Simulation summary

crystal; space group; case; method; remark; result
WMoSi3C5; R3m, no. 160; -; MACE-MPA-0 (machine-learned potential); -; bulk elastic modulus 174 GPa
ZrScZn4; P63mc; -; DFT (PBEsol); without LO-TO splitting; maximum zone-center phonon frequency (no LO-TO splitting) 264 1/cm
Mn2Li3Au3; Pmmm, no. 47; -; DFT (PBEsol); not the ground state; net magnetization 0.99 μB per atom
HfTiP; P-62m, no. 189; +1% axial strain along [11-20] at fixed cross-section; rMS-RPBEl; -; "average DOS within approximately ±0.2 eV of the Fermi level 0.888 states/eV per atom; strain energy per atom 1.425 meV/atom; axial stress under uniaxial loading (tensile positive) 2.836 GPa"
CdMgSTe; I-4m2; -; hybrid DFT (HSE06); -; theoretical energy band gap 0.00 eV
GeClBr; C2/m, no. 12; external pressure of 2 GPa; r2SCAN+rVV10; -; "length of lattice vector a 11.59 Å; cell length b 3.836 Å; c 7.088 Å; ρ 4.029 g/cm3; mean nearest-neighbor separation 2.493 Å; shortest Ge–neighbor distance in the first coordination shell 2.399 Å"
alpha-CsPbI3; -; -; DFT-LDA; -; electron effective mass 0.12 m_0
Sc3TiP2; P63/mmc; at 6 GPa; DFT (PBEsol); -; theoretical energy band gap 0.00 eV
Sc4Rh8Zn2InGa; I4/mmm, no. 139; -; OFR2; -; average DOS within approximately ±0.4 eV of the Fermi level 0.333 states/eV per atom
Sr2AsBr; R-3m, no. 166; -; DFT-LDA; without LO-TO splitting; maximum zone-center phonon frequency (no LO-TO splitting) 164 1/cm
In2GaAlP4; R3m, no. 160; biaxially strained by +1.6% in the (0001) plane; DFT (r2SCAN); -; lattice strain perpendicular to the (0001) planes -0.789 %
RbGaTe2; Ama2, no. 40; -; hybrid DFT (HSE06); -; "ρ 3.745 g/cm3; mean nearest-neighbor separation 2.904 Å; length of lattice vector a 6.830 Å; cell length b 13.99 Å; c 7.619 Å; average Rb-site bond length (12 nearest neighbors) 4.222 Å"